With RPBE, we obtain for rhombohedral Al₂O₃ in R3̄c (corundum-type, under pure shear stress along [01̄11] on (011̄2)) a τ_true at shear strain γ = 1.4% of 2.37 GPa, a τ_true at shear strain γ = 3.5% of 5.89 GPa, a τ_true at shear strain γ = 7% of 11.7 GPa, a τ_true at shear strain γ = 10.5% of 17.1 GPa, a τ_true at shear strain γ = 12.2% of 19.6 GPa and a τ_true at shear strain γ = 14% of 21.7 GPa. With r2SCAN meta-GGA, we obtain for cubic Ir in Fm3̄m (shear plane (111), shear direction [112̄], constant isotropic confining pressure 8 GPa, all other stresses relaxed, stress and strain zeroed after pressurization) (remark: past the first instability in r2SCAN) a τ_true at shear strain γ = 12.2% of 20.7 GPa, a τ_true at shear strain γ = 14% of 21.5 GPa, a τ_true at shear strain γ = 15.2% of 21.6 GPa, a τ_true at shear strain γ = 17.5% of 21.1 GPa and a τ_true at shear strain γ = 21% of 16.8 GPa. With r2SCAN meta-GGA, we obtain for hexagonal Ti in P6₃/mmc (fully relaxed (0001)[11̄00] shear deformation) (remark: in r2SCAN the structure is unstable, or nearly so, even before it's strained; sensitive to the electronic smearing) a τ_true at shear strain γ = 1.4% of 0.74 GPa, a τ_true at shear strain γ = 3.5% of 1.82 GPa, a τ_true at shear strain γ = 7% of 3.49 GPa, a τ_true at shear strain γ = 10.5% of 4.83 GPa, a τ_true at shear strain γ = 14% of 5.79 GPa and a τ_true at shear strain γ = 17.5% of 6.36 GPa. Calculations on WSi2 in I4/mmm (C11b structure, under a constant hydrostatic pressure of 4 GPa, in shear on (110) along [1-11], other stresses relaxed, stress and strain counted from the hydrostatic state) with r2SCAN meta-GGA yield a τ_true at shear strain γ = 21% of 31.5 GPa, a τ_true at shear strain γ = 24.5% of 32.3 GPa and a τ_true at shear strain γ = 28% of 31.5 GPa. Calculations on cubic Al in Fm3̄m (fully relaxed (110)[001] shear deformation) with RPBE (remark: past the first instability in r2SCAN) yield a τ_true at shear strain γ = 21% of 6.32 GPa, a τ_true at shear strain γ = 24.5% of 6.96 GPa, a τ_true at shear strain γ = 28% of 7.38 GPa, a τ_true at shear strain γ = 29.6% of 7.43 GPa, a τ_true at shear strain γ = 31.5% of 7.36 GPa and a τ_true at shear strain γ = 35% of 6.91 GPa. With RPBE, we obtain for an ordered alloy with beryllium at a site fraction x = 1/16 on the silicon sublattice of Si in Fd3̄m (charge-neutral Si₁₅Be cell with F4̄3m symmetry, sheared on the (111) plane in the [112̄] direction, remaining stresses relaxed to zero) a τ_true at shear strain γ = 1.4% of 0.49 GPa, a τ_true at shear strain γ = 3.5% of 1.14 GPa, a τ_true at shear strain γ = 7% of 2.31 GPa, a τ_true at shear strain γ = 10.5% of 3.43 GPa, a τ_true at shear strain γ = 14% of 4.56 GPa and a τ_true at shear strain γ = 17.5% of 5.54 GPa. With r2SCAN meta-GGA, we obtain for an ordered alloy with carbon at a site fraction x = 1/8 on the aluminum sublattice of AlN in P6₃mc (wurtzite, charge-neutral Al₇CN₈ supercell, space group P3m1, (101̄0)[1̄21̄0] shear, other stress components relaxed) (remark: run without spin, though a magnetic state lies lower at the highest stress) a τ_true at shear strain γ = 19.2% of 18.7 GPa, a τ_true at shear strain γ = 21% of 18.9 GPa, a τ_true at shear strain γ = 22.8% of 18.2 GPa and a τ_true at shear strain γ = 24.5% of 15.5 GPa. Calculations on MgO in Fm-3m (in shear on (111) along [11-2], other stresses relaxed) with GGA-PBEsol (remark: past the first instability in r2SCAN) yield a τ_true at shear strain γ = 21% of 21.7 GPa, a τ_true at shear strain γ = 24.5% of 23.9 GPa, a τ_true at shear strain γ = 28% of 25.6 GPa, a τ_true at shear strain γ = 31.5% of 26.9 GPa, a τ_true at shear strain γ = 35% of 27.6 GPa and a τ_true at shear strain γ = 38.5% of 27.8 GPa. With RPBE, we obtain for an ordered alloy with silicon at a site fraction x = 1/8 on the germanium sublattice of Ge in Fd3̄m (charge-neutral Ge₇Si cell with P4̄3m symmetry, sheared on the (111) plane in the [112̄] direction, remaining stresses relaxed to zero) a τ_true at shear strain γ = 21% of 5.18 GPa, a τ_true at shear strain γ = 24.5% of 5.24 GPa, a τ_true at shear strain γ = 28% of 5.14 GPa and a τ_true at shear strain γ = 31.5% of 5.06 GPa. Calculations on hexagonal SiC in P6₃mc (polytype 4H, shear plane (0001), shear direction [11̄00], other σij = 0) with r2SCAN meta-GGA yield a τ_true at shear strain γ = 21% of 29.7 GPa, a τ_true at shear strain γ = 24.5% of 32.4 GPa, a τ_true at shear strain γ = 28% of 34.3 GPa, a τ_true at shear strain γ = 28.9% of 34.4 GPa and a τ_true at shear strain γ = 29.3% of 34.0 GPa. Calculations on an ordered alloy with Al on 1 of 2 Ga sites in GaN in P63mc (wurtzite structure, neutral GaAlN2 cell of symmetry P3m1, Al fills whole (0001) planes, in shear on (10-10) along [-12-10], other stresses relaxed) with r2SCAN meta-GGA yield a τ_true at shear strain γ = 21% of 19.7 GPa, a τ_true at shear strain γ = 24.5% of 20.6 GPa, a τ_true at shear strain γ = 28% of 20.5 GPa and a τ_true at shear strain γ = 31.5% of 18.9 GPa. With GGA-PBEsol, we obtain for an ordered alloy with nitrogen at a site fraction x = 1/16 on the carbon sublattice of C in Fd3̄m (charge-neutral C₁₅N cell with R3m symmetry, sheared on the (111) plane in the [112̄] direction, remaining stresses relaxed to zero) (remark: may be of another magnetic state; the cell distorts with no load, and only one orientation of that was followed) a τ_true at shear strain γ = 8.3% of 28.1 GPa. With GGA-PBEsol, we obtain for cubic Nb in Im3̄m (fully relaxed (112)[1̄1̄1] shear deformation) a τ_true at shear strain γ = 14% of 5.56 GPa, a τ_true at shear strain γ = 17.5% of 6.65 GPa, a τ_true at shear strain γ = 19.2% of 6.94 GPa, a τ_true at shear strain γ = 21% of 7.01 GPa, a τ_true at shear strain γ = 22.8% of 6.78 GPa and a τ_true at shear strain γ = 24.5% of 6.24 GPa. With GGA-PBEsol, we obtain for cubic CoSi₂ in Fm3̄m (fluorite phase, (001)[110] shear deformation with the remaining strain components free to relax) (remark: past the first instability in r2SCAN) a τ_true at shear strain γ = 14% of 10.1 GPa, a τ_true at shear strain γ = 15.8% of 10.5 GPa, a τ_true at shear strain γ = 17.5% of 11.8 GPa, a τ_true at shear strain γ = 21% of 15.4 GPa, a τ_true at shear strain γ = 24.5% of 19.0 GPa and a τ_true at shear strain γ = 28% of 22.2 GPa. With RPBE, we obtain for Pt in Fm-3m (in shear on (111) along [1-10], other stresses relaxed) (remark: so low a stress is rough, and there may be a later peak; sensitive to the electronic smearing) a τ_true at shear strain γ = 1.4% of 0.59 GPa, a τ_true at shear strain γ = 3.5% of 1.25 GPa, a τ_true at shear strain γ = 4.4% of 1.39 GPa, a τ_true at shear strain γ = 5.2% of 1.42 GPa, a τ_true at shear strain γ = 5.7% of 1.40 GPa and a τ_true at shear strain γ = 6.1% of 1.36 GPa. With GGA-PBEsol, we obtain for monoclinic HfO₂ in P2₁/c (baddeleyite-type, a < b < c setting, β = 100°, relaxed (pure) shear on the (011)[100] slip system) a τ_true at shear strain γ = 1.4% of 1.47 GPa, a τ_true at shear strain γ = 3.5% of 3.63 GPa, a τ_true at shear strain γ = 7% of 7.05 GPa, a τ_true at shear strain γ = 10.5% of 10.2 GPa, a τ_true at shear strain γ = 12.2% of 11.6 GPa and a τ_true at shear strain γ = 14% of 12.8 GPa. Calculations on monoclinic Ga₂O₃ in C2/m (monoclinic β-gallia structure with a > c > b and β = 104°, sheared along [001̄] on (100), all other stresses zero) with GGA-PBEsol yield a τ_true at shear strain γ = 21% of 14.1 GPa, a τ_true at shear strain γ = 21.9% of 14.1 GPa and a τ_true at shear strain γ = 22.3% of 14.1 GPa. Calculations on hexagonal ZrB₂ in P6/mmm (AlB₂-type, (101̄0)[0001] shear, other stress components relaxed) with GGA-PBEsol (remark: past the peak, where the crystal may have given way) yield a τ_true at shear strain γ = 30.6% of 31.0 GPa. With GGA-PBEsol, we obtain for cubic NiAl in Pm3̄m (fully relaxed (112)[1̄1̄1] shear deformation) a τ_true at shear strain γ = 1.4% of 0.68 GPa, a τ_true at shear strain γ = 3.5% of 1.56 GPa, a τ_true at shear strain γ = 7% of 2.77 GPa, a τ_true at shear strain γ = 10.5% of 3.77 GPa, a τ_true at shear strain γ = 14% of 4.64 GPa and a τ_true at shear strain γ = 17.5% of 5.39 GPa. With RPBE, we obtain for hexagonal Si₃N₄ in P6₃/m (structure type β-Si₃N₄, shear loading on (0001) parallel to [1̄21̄0], other σij = 0) a τ_true at shear strain γ = 21% of 20.0 GPa, a τ_true at shear strain γ = 24.5% of 23.3 GPa, a τ_true at shear strain γ = 26.2% of 24.8 GPa and a τ_true at shear strain γ = 28% of 26.0 GPa. Calculations on cubic Ag in Fm3̄m (fully relaxed (001)[100] shear deformation) with GGA-PBEsol yield a τ_true at shear strain γ = 1.4% of 0.71 GPa, a τ_true at shear strain γ = 3.5% of 1.73 GPa, a τ_true at shear strain γ = 7% of 3.13 GPa, a τ_true at shear strain γ = 8.8% of 3.50 GPa, a τ_true at shear strain γ = 10.5% of 3.67 GPa and a τ_true at shear strain γ = 12.2% of 3.58 GPa. With RPBE, we obtain for hexagonal Ru in P6₃/mmc (shear plane (0001), shear direction [11̄00], constant isotropic confining pressure 4 GPa, all other stresses relaxed, stress and strain zeroed after pressurization) a τ_true at shear strain γ = 17.5% of 9.12 GPa. With GGA-PBEsol, we obtain for rhombohedral LiTaO₃ in R3c (LiNbO₃-type, (0001)[21̄1̄0] shear, other stress components relaxed) a τ_true at shear strain γ = 1.4% of 1.29 GPa, a τ_true at shear strain γ = 3.5% of 3.20 GPa, a τ_true at shear strain γ = 7% of 6.07 GPa, a τ_true at shear strain γ = 10.5% of 8.30 GPa, a τ_true at shear strain γ = 12.2% of 8.96 GPa and a τ_true at shear strain γ = 14% of 9.23 GPa. Calculations on cubic RuAl in Pm3̄m (fully relaxed (110)[11̄1] shear deformation) with RPBE (remark: past the first instability in r2SCAN) yield a τ_true at shear strain γ = 21% of 15.4 GPa, a τ_true at shear strain γ = 24.5% of 16.1 GPa, a τ_true at shear strain γ = 26.2% of 15.9 GPa and a τ_true at shear strain γ = 28% of 14.9 GPa.